We ran SCAN on PtSeTe (P3m1) and found that its average DOS within approximately ±0.2 eV of the Fermi level is 0.287 states/eV per atom. We ran PBE on CoIr (Pm) and found that its average DOS within approximately ±0.2 eV of the Fermi level is 1.349 states/eV per atom, its spin polarization near the Fermi level is -14.16 % and its largest on-site spin moment is 1.682 Bohr magnetons. When Ta2WMo2 (I4mm) (-1.5% biaxial strain in the (001) plane) is calculated with PBEsol, the average DOS within approximately ±0.2 eV of the Fermi level is 0.492 states/eV per atom, the E_strain is 12.04 meV atom⁻¹ and the mean in-plane stress σ∥ (positive = tensile) is -7.519 GPa. When Mn3ZnTe4 (P-3m1) is calculated with PBEsol, the average DOS within approximately ±0.2 eV of the Fermi level is 0.671 states/eV per atom, the spin polarization near the Fermi level is -29.33 % and the largest on-site spin moment is 3.507 Bohr magnetons. When AgNi (P4/mmm) is calculated with PBEsol, the average DOS within approximately ±0.2 eV of the Fermi level is 1.235 states/eV per atom, the mean Fermi speed is 2.857 10⁵ m/s, the spin polarization near the Fermi level is -55.42 % and the largest on-site spin moment is 0.300 Bohr magnetons. When SnSi3CGe3 (Pm) (+3% biaxial strain parallel to (001)) is calculated with GFN1-xTB (tight binding), the average DOS within approximately ±0.2 eV of the Fermi level is 0.194 states/eV per atom, the E_strain is 10.44 meV atom⁻¹ and the mean in-plane stress σ∥ (positive = tensile) is 2.939 GPa. When Cu4PdLa (R3m) (at 12 GPa) is calculated with RPBE, the average DOS within approximately ±0.2 eV of the Fermi level is 0.465 states/eV per atom. When Co2CuO3 (I4/mmm) is calculated with PBE (remark: not the ground state), the average DOS within approximately ±0.2 eV of the Fermi level is 1.214 states/eV per atom, the spin polarization near the Fermi level is -66.00 % and the largest on-site spin moment is 2.428 Bohr magnetons. When Ag2InSn (P4/mmm) (+3% biaxial strain in the (001) plane, other dimensions held) is calculated with PBEsol, the average DOS within approximately ±0.2 eV of the Fermi level is 0.362 states/eV per atom, the mean Fermi speed is 10.87 10⁵ m/s and the mean in-plane stress σ∥ (positive = tensile) is 3.905 GPa. When ordered ZrS1.5Te0.5 (P3m1) is calculated with optB88-vdW, the average DOS within approximately ±0.2 eV of the Fermi level is 0.444 states/eV per atom. We ran r2SCAN on MnP-type PdGe (Pnma) and found that its average DOS within approximately ±0.2 eV of the Fermi level is 0.249 states/eV per atom. We ran WC on NiCrSe2 (P-3m1) (ε_[1-100] = +0.8%, uniaxial) and found that its average DOS within approximately ±0.2 eV of the Fermi level is 0.604 states/eV per atom, its spin polarization near the Fermi level is 53.29 % and its largest on-site spin moment is 2.820 Bohr magnetons. When ordered TiSi0.75Ge0.25 (P2/m) is calculated with PBEsol, the average DOS within approximately ±0.2 eV of the Fermi level is 0.516 states/eV per atom. When NiPt2Co2Fe5 (P4/mmm) (ε_[110] = +2%, uniaxial) is calculated with WC, the average DOS within approximately ±0.2 eV of the Fermi level is 0.822 states/eV per atom, the spin polarization near the Fermi level is -52.82 % and the largest on-site spin moment is 2.724 Bohr magnetons. We ran PBEsol on B2 AuMg (Pm-3m) and found that its average DOS within approximately ±0.2 eV of the Fermi level is 0.271 states/eV per atom, its mean Fermi speed is 13.05 10⁵ m/s and its m.p. is 1353 K. Experiment gives AuMg (Pm-3m) a melting point of 1150 °C (thermal analysis). When an atomically thin sheet of MoHfS4 (biaxial strain ε∥ = +1.5%) is calculated with PBEsol, the average DOS within approximately ±0.2 eV of the Fermi level is 0.539 states/eV per atom, the E_strain is 5.713 meV atom⁻¹ and the average in-plane stress σ2D (+ tensile, − compressive) is 1.977 N/m. When Hf3C2 (P63/mmc) is calculated with LDA, the average DOS within approximately ±0.2 eV of the Fermi level is 0.265 states/eV per atom. We ran PBE on ordered Hf0.75Ti0.25B (Cmmm) (at 6 GPa) and found that its average DOS within approximately ±0.2 eV of the Fermi level is 0.511 states/eV per atom. We ran rev-vdW-DF2 on MoSnTe4 (P2/m) and found that its average DOS within approximately ±0.2 eV of the Fermi level is 0.663 states/eV per atom. When PdCoGeSi (Pmm2) (same cell size and shape as CoNiGeSi) is calculated with PBE, the average DOS within approximately ±0.2 eV of the Fermi level is 0.486 states/eV per atom, the mean Fermi speed is 3.485 10⁵ m/s and the largest on-site spin moment is 0.189 Bohr magnetons. We ran PBEsol on NiCoAl2 (P4/mmm) and found that its average DOS within approximately ±0.2 eV of the Fermi level is 0.572 states/eV per atom. We ran r2SCAN on fluorite-type CoSi2 (-1% biaxial strain parallel to (001)) and found that its average DOS within approximately ±0.2 eV of the Fermi level is 0.318 states/eV per atom and its mean Fermi speed is 7.967 10⁵ m/s. When TaBiS4 (P-6m2) is calculated with LDA, the average DOS within approximately ±0.2 eV of the Fermi level is 0.747 states/eV per atom. We ran PBEsol+D3(BJ) on CuO (P42/mmc) (-1.5% biaxial strain parallel to (001)) and found that its average DOS within approximately ±0.2 eV of the Fermi level is 0.559 states/eV per atom and its mean Fermi speed is 2.994 10⁵ m/s. When Li2PbPBi (P4mm) is calculated with vdW-DF-cx, the average DOS within approximately ±0.2 eV of the Fermi level is 0.412 states/eV per atom. We ran PBEsol+D3(BJ) on hcp Cd (P63/mmc) (at 6 GPa) and found that its average DOS within approximately ±0.2 eV of the Fermi level is 0.181 states/eV per atom and its mean Fermi speed is 14.93 10⁵ m/s. We ran vdW-DF-cx on Bi2Cu3Ag3 (Pmm2) (+1.5% biaxial strain parallel to (001)) and found that its average DOS within approximately ±0.2 eV of the Fermi level is 0.362 states/eV per atom, its E_strain is 1.645 meV atom⁻¹ and its mean in-plane stress σ∥ (positive = tensile) is 1.373 GPa. When NbTi2N3 (P-3m1) is calculated with revTPSS, the average DOS within approximately ±0.2 eV of the Fermi level is 0.452 states/eV per atom. We ran PBE+SOC on ZrCu (Pm-3m) and found that its average DOS within approximately ±0.2 eV of the Fermi level is 1.397 states/eV per atom and its mean Fermi speed is 2.950 10⁵ m/s. We ran optB88-vdW on ordered Si0.5Sn0.5 (Pm-3m) and found that its average DOS within approximately ±0.2 eV of the Fermi level is 0.582 states/eV per atom, its mean Fermi speed is 13.20 10⁵ m/s and its E − E(R-3m) is 363.7 meV atom⁻¹. When Ge (Ia-3) (at 4 GPa) is calculated with GFN1-xTB (tight binding), the average DOS within approximately ±0.2 eV of the Fermi level is 0.173 states/eV per atom. We ran PBE on ordered TaW0.5Mo1.5 (Amm2) and found that its average DOS within approximately ±0.2 eV of the Fermi level is 0.512 states/eV per atom.